Calculated properties

[r2SCAN+rVV10] Cu2O(100) with 5.6 bridging OH per 100 Å² (model for the native oxide on copper), reaction O-H* + HfCp(OMe)3 → O-Hf(C5H5)(OMe)2* + MeOH (HfCp(OMe)3 = (cyclopentadienyl)trimethoxohafnium), 1.43 nm² supercell: Bader charge of the reacting H atom at the transition state = 0.61 e, Bader charge of the reacting Hf atom at the transition state = 2.55 e
[r2SCAN+rVV10] amorphous SiO2 with 4.1 OH per nm², surface O atom (bonded to Si, and to Mg of the adsorbate; 2.0 Å below the adsorbate-free surface's top heavy atom) beside the adsorbed product of the step O-H* + O-Mg(C5H5)* → (O)2Mg* + CpH (earlier: MgCp2 binds at O-H and loses Cp as CpH), coverage 0.69 per nm² (remark: one small patch, and a learned potential made the glass; the surface is metastable, as it has a lower form; the product may have lower forms): bond length O-Si = 1.59 Å, bond length O-Mg (to the adsorbate) = 1.85 Å
[r2SCAN+rVV10//rev-vdW-DF2] the reaction SiF2* → SiF* + F* on Si-terminated tetragonal MoSi2(112) (remark: not checked against measurements; the surface itself rearranges): reaction energy (each species adsorbed separately) = -0.14 eV
[rev-vdW-DF2] Rh(211) with an adlayer of P atoms, surface cell area 1.07 nm² (remark: the surface itself rearranges; at best metastable in rev-vdW-DF2; may be far too high, as forms that rebuild the surface were set aside): work function (20.6 per nm²) = 4.58 eV, mean Bader charge per adsorbate (20.6 per nm²) = 0.06 e
[ωB97M-V/SMD//B3LYP-D4 with no outer waters] solution-phase exchange [WO3(OH)]⁻ + C6H8O7 ⇄ [WO2(C6H6O7)(OH)]⁻ + H2O (solvent: water), ligand, in any protonation state: citrate (remark: not checked against measurements, and ωB97M-V/SMD's mean absolute error on binding constants is 8.1 log units): log10 of the equilibrium constant at 25 °C = 8.4, standard Gibbs energy of reaction at 25 °C = -48.1 kJ/mol
[r2SCAN on HSE06 geometries] alpha-Al2O3, Fe on the Al site, charge +1, spin 1, about C1 symmetry, nucleus: Fe with 6 O at 1.84 to 1.92 Å, part of the defect and with the most spin (remark: transition-metal guests' couplings missed their lab check; the orbital term is left out, and may be large): isotropic ⁵⁷Fe hyperfine coupling a = -12.4 MHz, axial ⁵⁷Fe hyperfine coupling b (A∥ = a + 2b) = 11.2 MHz
[ωB97X-D3(BJ)] first-order saddle point on the gas-phase protolysis pathway from HfCl4 + N2H4 to Hf(NH2NH)Cl3 + HCl, singlet pathway: H-Cl distance (forming bond) = 1.32 Å, H-Cl Mayer bond order (forming bond) = 0.88
[DFT-r2SCAN] La,Y-codoped t-Hf0.5Zr0.5O2 (P42/nmc) with 3.12% La and 3.12% Y on the cation sublattice and 1.56% of O sites vacant for charge compensation, no applied stress, one SQS realization with cell contents Hf15Zr15LaYO63 (remark: the same calculation in r2SCAN+rVV10 missed its lab check; the tetragonal cell is distorted, and is tetragonal only on average; the cell is held, and may deform if free; linear only in small fields): mean static permittivity (at fixed strain) = 42.0, lowest principal static permittivity (at fixed strain) = 20.8, middle principal static permittivity (at fixed strain) = 48.9, highest principal static permittivity (at fixed strain) = 56.3
[r2SCAN-D4/SMD//B3LYP-D4] Ge-Sn bond-breaking step in wet etching of GeSn (modeled by the GeH3-SnH3 cluster) by liquid water, direct pathway with no adduct intermediate, in pure water, 3 extra water molecules treated explicitly (remark: this method missed its lab check; no saddle was found, so a constrained structure stands in for it; a structure keeps a stray imaginary mode): Gibbs energy of the first transition state relative to the separated reactants (Ge-O forms and Ge-Sn breaks, 25 °C) = 129.4 kJ/mol
[ωB97M-V//ωB97X-D3(BJ)] gas-phase dissociation Cu(OMe)⁺ → Cu + OCH3⁺ (rearranged) (remark: not checked against measurements): dissociation energy at 0 K = 1.36 eV
[r2SCAN-D4/SMD//B3LYP-D4 with no outer waters and a literature proton hydration energy] the aqueous equilibrium [MoO2(O2)(H2O)2] ⇌ [MoO2(O2)(OH)]⁻ + H2O + H⁺, ligand, in any protonation state: peroxide (remark: the same calculation in ωB97M-V/SMD missed its lab check; the method's mean absolute error on like measurements is 4.0 log units): pKa at 25 °C = -3.8
[scalar-relativistic r2SCAN] neutral Zr atom interacting with a neutral Lu atom in vacuum, lowest electronic state found, unrestricted calculation: expectation value of S² (0.35 Å apart) = 3.76, expectation value of S² (0.4 Å apart) = 0.76, expectation value of S² (0.45 Å apart) = 0.76, expectation value of S² (0.5 Å apart) = 0.78, expectation value of S² (0.6 Å apart) = 0.77, expectation value of S² (0.7 Å apart) = 0.76
[ωB97X-D3(BJ)] gaseous SbHBr2, name: dibromohydridoantimony: harmonic wavenumber (mode 1 of 6 in ascending order) = 85 cm-1, harmonic wavenumber (mode 2 of 6 in ascending order) = 270 cm-1, harmonic wavenumber (mode 3 of 6 in ascending order) = 274 cm-1, harmonic wavenumber (mode 4 of 6 in ascending order) = 628 cm-1, harmonic wavenumber (mode 5 of 6 in ascending order) = 646 cm-1, harmonic wavenumber (mode 6 of 6 in ascending order) = 2009 cm-1
[DFT-HSE06] a Si dangling bond (backed by two Si and one O) near the interface of HfO2 on Si(001), 0.4 Å into the Si from interface 1, the upper (001) face of Si against HfO2, total charge 0, reaction: Si• + HF → Si-F + H (remark: one path at one site in one model; the released atom ends up bonded, not free; an end point may not be fully relaxed; more than one step, with one saddle converged; the path dips below its start; the reactants have a lower arrangement; not checked against measurements): forward barrier = 0.24 eV
[HSE06 on r2SCAN geometries] amorphous InGaZnO4 (cooled at 270 K/ps), O atom (neighbours Ga at 1.86 Å (which has 4 O), In at 2.14 Å (4 O), In at 2.14 Å (5 O); 2.61 Å from the defect) at an O vacancy (charge +1; the missing O was bonded to 2 In, 1 Ga and 1 Zn; nearest metals Ga at 1.9 Å, Zn at 2.0 Å, In at 2.2 Å, In at 2.3 Å and Ga at 3.7 Å) (remark: not checked against measurements; a learned potential made the glass; it may ionize in a larger cell; this form is never the stable one in HSE06): isotropic ¹⁷O hyperfine coupling = -146 MHz, principal ¹⁷O hyperfine value (smallest in size) = -139 MHz, principal ¹⁷O hyperfine value (middle in size) = -142 MHz, principal ¹⁷O hyperfine value (largest in size) = -156 MHz
[ωB97M-V//ωB97X-D3(BJ)] gas-phase reaction e + Si(OH) → Si⁺ + OH + 2e (remark: not checked against measurements): thermochemical threshold energy at 0 K = 12.99 eV